| formula | space group | case | method | remark | result |
|---|---|---|---|---|---|
| H at the Rh(111)/β-Si<sub>3</sub>N<sub>4</sub>(0001) coincidence interface | - | most stable interstitial site, one solute atom per 1.56 nm², matched at 25:3 surface cells, rotated by 30°, Si3N4 strained by 2% and 2% | DFT-r2SCAN | not checked against measurements; an idealized interface, with no sites tried inside the Si3N4 | E<sub>seg</sub> vs. interstitial solute in bulk Rh (E<sub>seg</sub> < 0: segregation favored) -0.74 eV |
| gas-phase dissociative ionization e⁻ + MoO2Et → MoO2 + C2H5⁺ + 2 e⁻ | - | - | B2GP-PLYP-D3(BJ)//ωB97X-D3(BJ) | not checked against measurements | thermochemical onset at 0 K 11.22 eV |
| TiO<sub>2</sub> (rutile phase, 8-f.u. supercell, 1 Ti replaced with Hf) | - | (110) film clamped to the lattice of RuO2, space group Cm, the ideal rutile cell's axes a ≤ b, single domain at 0 K and fixed strain | r2SCAN+rVV10 with PBEsol's Born charges and ε∞ | this method missed its lab check; functionals disagree on how polar it is; for one orientation of the dopants; the cell is polar, so this may be a frozen ferroelectric's response; its symmetry isn't settled; undoped rutile TiO2 comes out much too soft | ⟨ε<sub>s</sub>⟩ 790; static ε<sub>r</sub> perpendicular to the film surface 238; static dielectric constant ε<sub>0</sub> in the a direction 970; total (electronic + ionic) dielectric constant along b 970; static k value in the c direction 412 |
| bcc Ta | - | V<sub>Ta</sub>-mediated Ni<sub>Ta</sub> diffusion, path: the lowest for long-range travel | DFT-r2SCAN | - | E<sub>mig</sub> 1.48 eV |
| gas-phase reaction Mo(C6H6)(CO)3 → Mo(C6H6)(CO)2 + CO | - | - | CCSD(T)//PBE0-D3(BJ) | the same calculation in ωB97M-V missed its lab check | enthalpy change for the reaction at 298 K 209.3 kJ/mol |
| Si–Cl hydrolysis of SiH<sub>3</sub>-Cl (aqueous, HF-assisted) | - | 3 further explicit waters, etchant at 1 mol/L, associative path | ωB97M-V/SMD//B3LYP-D4 | this method missed its lab check; no saddle was found, so a constrained structure stands in for it | free energy of the Si–O bond-forming transition state TS1 relative to the isolated reactants at 25 °C 28.2 kJ/mol |
| periodic (111) heterostructure of alternating SrTiO<sub>3</sub> and CaTiO<sub>3</sub> perovskite layers | - | 2 and 2 cation planes in turn, stress-free, space group P1 | r2SCAN+rVV10 | not checked against measurements | O weight at the valence band maximum (VBM) 0.96; Ti character of the CBM 0.94 |
| a-Si<sub>3</sub>N<sub>4</sub> surface bearing 4.3 NH<sub>2</sub> groups and 4.3 NH groups per nm² | - | reaction Mo(CO)6 → Mo(CO)5* + CO at a full inhibitor layer of butyltrihydroxysilane (bound by Si(nBu)(OH)3 + NH2* → SiC4H11O3* + NH3; 3.4 per nm²), less one molecule per cell,, 1.16 nm² cell, gas at 10 Pa | transition-state theory on optB88-vdW//r2SCAN+rVV10 | not checked against measurements; from a constrained structure, not a true saddle; its edge-sharing tetrahedra may be unusually reactive; one patch of a glass that a learned potential made; the reference layer relaxed to a lower form; the slab has a lower form; with estimated vibrations | log10 of the forward rate constant from the adsorbed state (s⁻¹) at 250 °C -3.4 |
| amorphous InGaZnO4 | - | In atom (bonded to 6 O; 3.52 Å from the defect) at an O vacancy (charge +2; the missing O was bonded to 2 In, 1 Ga and 1 Zn; nearest metals Ga at 2.2 Å, Zn at 2.4 Å, In at 2.4 Å, In at 3.0 Å and Zn at 3.4 Å) | LAK on r2SCAN geometries | such values missed their lab check, which had only other elements; a learned potential made the glass | quadrupole coupling constant C_Q of ¹¹⁵In -146 MHz |
| W | Im-3m | Cu on W's site next to a vacancy of W, in the lowest form on its migration path | RPBE | the same calculation in PBEsol missed its lab check | lowest principal value of the force dipole tensor (positive when it dilates the crystal) -15.9 eV; middle principal value of the elastic dipole tensor P<sub>ij</sub> (positive = expands the crystal) -14.4 eV; largest principal value of the elastic dipole tensor (positive for lattice expansion) -14.4 eV |
| gaseous SiMe2(OSiMe3)⁺ | - | singlet, cation of: dimethyl(trimethylsiloxo)silicon | ωB97X-D3(BJ) | - | Hirshfeld charge of the central Si atom 0.74 e; Hirshfeld charge on each CH3 ligand 0.09 e; Hirshfeld charge on the trimethylsiloxo ligand 0.07 e |
| a shorted capacitor of tetragonal (P4mm) BaTiO3 (001) between SrO-ended SrRuO3(001) electrodes | - | 17 cation planes thick, ending in TiO2, at -0.6% biaxial strain, cubic perovskite SrRuO3 strained to fit the film, abrupt single-domain model, planes counted from the interface that the polarization points away from | r2SCAN+rVV10 | not checked against measurements | out-of-plane polar displacement of cations relative to anions in cation layer 7 0.11 angstrom; out-of-plane polar displacement of cations relative to anions in cation layer 8 0.08 angstrom; out-of-plane polar displacement of cations relative to anions in cation layer 9 0.11 angstrom; out-of-plane polar displacement of cations relative to anions in cation layer 10 0.08 angstrom; out-of-plane polar displacement of cations relative to anions in cation layer 11 0.11 angstrom; out-of-plane polar displacement of cations relative to anions in cation layer 12 0.08 angstrom |
| amorphous In-Ga-Zn oxide (In:Ga:Zn = 10:1:1) | - | In atom (bonded to 5 O at 2.03 to 2.24 Å), defect-free, quenched sample 2 | LAK on r2SCAN geometries | such values missed their lab check, which had only other elements; a learned potential made the glass | quadrupole coupling constant C_Q of ¹¹⁵In -249 MHz |
| otherwise H-covered Si(110) | - | band of the bend of SiH bonded to Ge and two Si (mixed with the bend of SiH bonded to three Si; 2 modes per cell) at the reacting site after the step Cl* + H* → HCl(g) (at two bonded surface atoms (Si-Cl and Ge-H)), 1.3 nm² cell | r2SCAN+rVV10 | the product may have lower forms | relative contribution of the named vibration to the band 69 % |
| a-InGaO (In:Ga = 3:1) | - | Ga atom (bonded to 5 O; 3.79 Å from the defect) at an O vacancy (charge +2; the missing O was bonded to 2 In and 1 Ga; nearest metals In at 2.1 Å, Ga at 2.4 Å, In at 2.8 Å, In at 3.1 Å and In at 3.5 Å) | DFT-r2SCAN | not checked against measurements; a learned potential made the glass; includes a lasting rearrangement of the glass; without the cell's charged background, about 0.2 eV higher per unit of positive charge; with the core hole its sign may differ | initial-state contribution to the Ga 1s binding energy shift from the average over Ga atoms in the defect-free film -0.06 eV; Ga 1s binding energy shift in the initial-state approximation, relative to the same atom without the defect 0.29 eV |
| RuTi | Pm-3m | Cu on Ru's site | DFT-r2SCAN | - | Cu Bader charge -0.79 e; μ(Cu) 0.0 μ_B; V<sub>rel</sub> -0.2 Å3; d<sub>min</sub>(Cu-Ti) 2.65 angstrom; d<sub>min</sub>(Cu-Ru) 3.05 angstrom |